Simulation summary

AgTeSe3 (C2/m) was studied in r2SCAN+rVV10, where its EFG V_zz (Ag) equals 4.45 ×10²¹ V/m², its electric field gradient asymmetry η at the silver nucleus equals 0.64, its EFG V_zz (Te) equals -64.8 ×10²¹ V/m² and its electric field gradient asymmetry η at the tellurium nucleus equals 0.01.
hexagonal Zn3Ir2RhY3 (No. 189) was studied in r²SCAN, where its average net Bader charge per Y atom equals 1.70 e, its average net Bader charge per Rh atom equals -1.28 e, its average net Bader charge per Ir atom equals -1.90 e and its average net Bader charge per Zn atom equals -0.01 e.
Bi2Ti4O11 (C2/c) was studied in r²SCAN, where its average net Bader charge per Bi atom equals 1.97 e, its average net Bader charge per Ti atom equals 2.35 e and its average net Bader charge per O atom equals -1.21 e.
cubic Ru2FeV (No. 225) was studied in r²SCAN, where its density of states at the Fermi level equals 0.29 per eV per atom.
Within r2SCAN+rVV10, tetragonal Ca2K2AsP (No. 99) is found to have a number of electrons in occupied 3p states per K atom of 6.0, a VBM-referenced center of mass of the occupied K 3p partial DOS of -14.21 eV, a number of electrons in occupied 4s states per As atom of 1.8, a VBM-referenced center of mass of the occupied As 4s partial DOS of -8.63 eV, a number of electrons in occupied 4p states per As atom of 4.9 and a VBM-referenced center of mass of the occupied As 4p partial DOS of -0.47 eV.
hexagonal ZnPdLa (No. 189) was studied in r²SCAN, where its average net Bader charge per La atom equals 1.41 e, its average net Bader charge per Pd atom equals -1.22 e and its average net Bader charge per Zn atom equals -0.19 e.
Ni2PdSe4 (Fd-3m) was studied in r²SCAN, where its avg. Bader vol. (Ni) equals 10.7 Å3, its avg. Bader vol. (Pd) equals 21.3 Å3 and its avg. Bader vol. (Se) equals 22.1 Å3.
C5H4AgN2O6Re (P21/c) was studied in r2SCAN+rVV10 shifted to the HSE06 gap, where its RI (long-wavelength limit) equals 1.84, its ε_inf equals 3.40, its index of refraction at 589 nm equals 1.90, its zero-frequency electronic birefringence Δn(0) equals 0.159, its 589 nm birefringence equals 0.177 and its Abbe no. equals 19.
tetragonal Sn6Ir4La (No. 121) was studied in r²SCAN, where its density of states at the Fermi level equals 0.31 per eV per atom.
hexagonal Ga6Pt4Ba (No. 187) was studied in r²SCAN, where its elastic stiffness C11 equals 179 GPa, its elastic stiffness C12 equals 84.7 GPa, its elastic stiffness C13 equals 110 GPa, its elastic stiffness C33 equals 167 GPa and its elastic stiffness C44 equals 52.0 GPa.
La2NF (R-3m) was studied in r²SCAN, where its product of resistivity and electron mean free path along the least favourable axis equals 39.6 ×10⁻¹⁶ Ω m².
monoclinic C6H8KNO4 (No. 15) was studied in r2SCAN+rVV10, where its enthalpy of formation equals -0.4 eV per atom.
Ca2Tl2N (P-3m1) was studied in r²SCAN, where its average interband contribution to Im(ε) in the 800–2500 nm range equals 16.
orthorhombic Al3Ta2 (No. 43) was studied in r²SCAN, where its density of states at the Fermi level equals 0.52 per eV per atom.
tetragonal Ni2MgCe2 (No. 127) was studied in r²SCAN, where its number of electrons in occupied 5d states per Ce atom equals 2.9, its DOS-weighted average of E − E_F over occupied Ce 5d states equals -2.01 eV, its number of electrons in occupied 4f states per Ce atom equals 1.1, its DOS-weighted average of E − E_F over occupied Ce 4f states equals -0.70 eV, its number of electrons in occupied 3d states per Ni atom equals 8.8 and its DOS-weighted average of E − E_F over occupied Ni 3d states equals -2.06 eV.
Within r2SCAN+U shifted to the HSE06 gap, tetragonal FeLi2F6 (No. 136) is found to have a theoretical offset of the absorption onset above the band gap of 0.83 eV, an E_onset (direct absorption, α = 10/μm) of 3.76 eV, a direct-transition absorption coefficient α(589 nm) of 0.00 per μm and an ideal solar cell efficiency for a 0.5 μm thick absorber with direct absorption only of 3.1 %.